orthorhombic Ca7In3O2 [Cmmm, no. 65] / TM / density of states within about 0.4 eV of the Fermi energy: 0.338 states/eV per atom
tetragonal FeRhNi6 [P4/mmm, no. 123], Ru_Fe defect, 1 in 4 / vdW-DF2 (remark: doubtful: it includes the strain energy of another functional's geometry) / substitutional energy: 0.84 eV
rhombohedral Sc3ZrCo8 [R3m, no. 160] / optB86b-vdW / density of states within about 0.4 eV of the Fermi energy: 1.300 states/eV per atom
Ni3In [Pm-3m], Cd substituting for In, 1 in 8 / LDA / density of states within about 0.4 eV of the Fermi energy: 1.309 states/eV per atom / electron spin polarization in an energy window around E_F: -16.99 % / M_tot per cell: 4.05 μB / largest single-site spin moment (m_max): 0.185 μB
monoclinic Ca2Pd6Sb (001) [C2/m, no. 12], 12.1 Å film / LDA / electron work function: 4.83 eV
tetragonal Pt2CuGa [I4/mmm, no. 139], Cu_Pt× defect, 32-atom cell / LDA / density of states within about 0.4 eV of the Fermi energy: 0.258 states/eV per atom
tetragonal Mg2ScSn [P4/mmm, no. 123], v_Sn× defect, 32-atom cell / PBEsol / density of states within about 0.4 eV of the Fermi energy: 0.488 states/eV per atom
trigonal CaMnF6 [P312, no. 149], La_Ca defect, 1 in 6 / PBEsol / calculated width of the largest electronic gap close to E_F: 2.241 eV / calculated occupied-unoccupied gap: 0.000 eV
monoclinic Pd7Cu5 [C2/m, no. 12] / MEAM (force field) / lowest optical-branch frequency at the BZ center (negative for an imaginary mode): 56.72 cm⁻¹
hexagonal MgCeCu2 (10-10) [P6_3/mmc, no. 194], 11.8 Å film / PBEsol / ⟨d_NN⟩: 2.649 Å / film thickness measured between the outermost atomic centers: 10.32 Å / minimum atomic pair distance r_min: 2.441 Å
Co2Al3Si [Fd-3m], Fe substituting for Co, 1 in 8 / r²SCAN / a: 10.62 Å / ⟨d_NN⟩ (dopant site, 12-fold coordination): 2.524 Å / atomic volume change ΔΩ/Ω_0: 0.123 %
trigonal BaPtBiO6 [P312, no. 149], v_O× defect, 27-atom cell / HSE03+SOC / density of states within about 0.4 eV of the Fermi energy: 0.272 states/eV per atom
tetragonal Fe2Ni10AsP [I4/mmm, no. 139] / WC / magnetic moment: 0.68 Bohr magnetons per atom
Pt3Se4 [R-3m], I substituting for Se (site 2 of 2), 1 in 16 / rVV10 / density of states within about 0.4 eV of the Fermi energy: 0.365 states/eV per atom
trigonal Ba3Sr3AgZn2 [P31m, no. 157], v_Sr× defect, 27-atom cell / r²SCAN / average outward displacement of the defect's nearest neighbors: 0.360 Å / maximum displacement of a host atom from its unrelaxed position: 0.555 Å
hexagonal BaPd2Al9 [P6/mmm, no. 191], Ni_Pd defect, 1 in 4 / r²SCAN / a: 8.078 Å / c: 4.048 Å / ⟨d_NN⟩ (dopant site, 3-fold coordination): 2.275 Å / atomic volume change ΔΩ/Ω_0: -2.042 %
tetragonal Ba4Ru4As3P [I4mm, no. 107] / HSE06 / formation energy per atom: -0.87 eV atom⁻¹
CoCu2Al4, (100) film, about 12 Å thick (on the ordered crystal's own axes), with In for the outermost Al / HSEsol / density of states within about 0.2 eV of the Fermi energy: 0.330 states/eV per atom
tetragonal SrMgHfPt2 (100) [I-4m2, no. 119], 4.3 Å film / r²SCAN (remark: doubtful) / density of states within about 0.2 eV of the Fermi energy: 0.890 states/eV per atom
SnI2O6F2, P substituting for O (site 1 of 3) in a sheet, 1 in 18 / r²SCAN (remark: doubtful) / E_vac − E_VBM: 6.74 eV
tetragonal Ti2MoBi [P4/mmm, no. 123], v_Bi× defect, 32-atom cell, from the pure elements / r²SCAN / formation energy: 1.13 eV
ZrHfSi2Bi2 [P4mm] / r²SCAN / density of states within about 0.4 eV of the Fermi energy: 0.372 states/eV per atom
trigonal AlAsSiS [P3m1, no. 156], atomically thin sheet, 1 layer / LDA (remark: doubtful) / E_vac − E_CBM: 4.21 eV
Cu2HgSiS4 [Pmn21], Au substituting for Si, 1 in 4 / HSE06 (remark: doubtful: the run may have ended in a false, metastable or unconverged electronic or spin state) / calculated occupied-unoccupied gap: 0.000 eV
trigonal MgCd4Hg3S8 [P3m1, no. 156], Sb_Hg defect (site 3 of 3), 1 in 9 / PBEsol (remark: doubtful: the moment doesn't fit the electron count, so bands are partly filled on this k-mesh) / calculated width of the largest electronic gap close to E_F: 0.670 eV / calculated occupied-unoccupied gap: 0.000 eV
MgZn3Se3Te [R3m], (11-20) surface, 4.1 Å film / r²SCAN / E_vac − E_CBM: 3.00 eV
tetragonal La5Ga2Sn [I4/mcm, no. 140], La_Ga× defect, 32-atom cell / HSE06 / density of states within about 0.4 eV of the Fermi energy: 0.744 states/eV per atom
tetragonal CoRhNi4Si6 [I4/mmm, no. 139] / r²SCAN (remark: doubtful: the cell and its end members may not have kept one structure) / alloy formation enthalpy from the P4/mmm parent compounds CoNi2Si3 and RhNi2Si3: 21.71 meV per atom
tetragonal NaAgC2 [P4/mmm, no. 123] / PBEsol / hole effective mass m_h* harmonically averaged over directions: 0.854 m0 / modulus of rigidity (Hill average): 21.09 GPa / modulus of elasticity (Hill average): 54.44 GPa / C11: 41.92 GPa / C12: 15.04 GPa
orthorhombic Si2GeSn (100) [Ama2, no. 40], 8.0 Å film, hydrogen-capped / rev-vdW-DF2 / E_vac − E_VBM: 4.73 eV
hexagonal ScRuSi [P-62m, no. 189], Sn_Si defect (9-fold site), 1 in 9 / r²SCAN / a: 6.955 Å / c: 3.371 Å / ⟨d_NN⟩ (dopant site, 9-fold coordination): 2.779 Å / atomic volume change ΔΩ/Ω_0: 2.196 %
tetragonal Nb3Pd2 (101) [I4/mmm, no. 139], 11.0 Å film / HSE06 / density of states within about 0.2 eV of the Fermi energy: 0.684 states/eV per atom